First-principles data

HfZrO4 [P21], Er on Zr's site, an ordered alloy by HSE (remark: the host's gap may be too narrow; not checked against measurements; 4f levels left out) → transition level above valence band (+1/-1) 0.88 eV, transition level below conduction band (+1/-1) 4.86 eV